* intermetallic La2RhPd [P21/m]: DFT-r2SCAN nearest-neighbour La–Rh distance 2.91 Å, nearest-neighbour Rh–Pd distance 2.98 Å
* CsBaTiF6 [Imma]: r2SCAN+U nearest-neighbour Ti–F distance 1.95 Å, nearest-neighbour Ba–F distance 2.52 Å, nearest-neighbour Cs–F distance 2.96 Å
* intermetallic Ba3Mg2Au4 [C2/m]: DFT-r2SCAN nearest-neighbour Mg–Au distance 2.74 Å, nearest-neighbour Ba–Au distance 3.29 Å
* magnesium cobalt zinc boride Mg2Co5ZnB2 [P4/mbm]: DFT-r2SCAN nearest-neighbour Co–B distance 2.01 Å, nearest-neighbour Co–Zn distance 2.47 Å, nearest-neighbour Mg–B distance 2.50 Å